Q: What does r²SCAN give for the (118) surface of K3Sr2Ca2Bi3F20 (I41/amd)?
A: The γ_surf is 0.37 J/m2.

Task: estimate the G0W0@r²SCAN (with r²SCAN's spin-orbit coupling added) result for K4YBi3S8 (potassium yttrium bismuth sulfide) (R-3m).
Answer: computed G0W0+SOC direct band gap 2.14 eV and computed E_g,dir − E_g (G0W0+SOC) 0.15 eV

Q: What does r²SCAN give for Ag3MgAu6Al2O6 (Cm)?
A: The density ρ is 11.54 g/cm^3, the E_compound − E_competing phases is 70 meV/atom, the cohesive energy E_c is 4.33 eV per atom and the DOS at E_F is 0.10 per eV per atom.

Task: estimate the r²SCAN result for Y2HfN3 (P-3m1).
Answer: E_surf for the lowest-energy termination of the most easily formed face 1.30 J/m2 and electron work function for the energetically most favorable surface orientation and termination 1.62 eV

Task: estimate the r²SCAN result for NbWC (niobium tungsten carbide) (P3m1).
Answer: density ρ 12.09 g/cm^3, cohesive energy E_c 7.66 eV per atom and DOS at E_F 0.354 per eV per atom

Q: What does r²SCAN give for the (121) surface plane of Ti3Ni4Si4 (titanium nickel silicide) (Immm) (no spin)?
A: The electron work function is 4.62 eV.

Q: What does r²SCAN+rVV10 give for the (211) surface plane of Y2Pd2O7 (yttrium palladium oxide) (Fd-3m) (remark: may be polar)?
A: The γ_surf is 2.33 J/m2.

Task: estimate the r²SCAN result for SrIr2Si2 (strontium iridium silicide) (I4/mmm).
Answer: E_f -0.96 eV per atom

Task: estimate the r²SCAN result for the neutral V(O) defect in M'-gadolinium orthotantalate (O-rich).
Answer: E_f 6.32 eV

Q: What does r²SCAN give for SrPt3O6 (strontium platinum oxide) (C2/m)?
A: The total magnetic moment per atom is 0.00 Bohr magnetons per atom.

Task: estimate the r²SCAN+rVV10 result for NdCoSi (neodymium cobalt silicide) (P213).
Answer: E_f -0.57 eV per atom

Q: What does r²SCAN give for the (100) surface plane of Ca3InAs3 (calcium indium arsenide) (Pnma)?
A: The adsorption energy of intact H2 (r²SCAN) is -0.12 eV.

Task: estimate the r²SCAN result for tribarium phosphate (R-3m).
Answer: computed direct band gap 5.97 eV

Task: estimate the r²SCAN+U result for BiFe2O5 (bismuth iron oxide) (Pbam).
Answer: maximum local moment m_max 3.89 μ_B, magnetization 0.00 T, magnitude of the spin polarization at the Fermi level 0.00 % and energy of the lowest non-ferromagnetic order relative to the ferromagnetic state -119 meV per magnetic atom

Q: What does r²SCAN+rVV10 give for the (13-3) surface plane of HgCd2Te3 (mercury cadmium telluride) (Cc)?
A: The γ_surf is 0.33 J/m2.

Q: What does r²SCAN+rVV10 give for CuMg2AlTe4 (copper magnesium aluminum telluride) (I-4)?
A: The density ρ is 4.48 g/cm^3, the E_compound − E_competing phases is 20 meV/atom and the cohesive energy E_c is 3.38 eV per atom.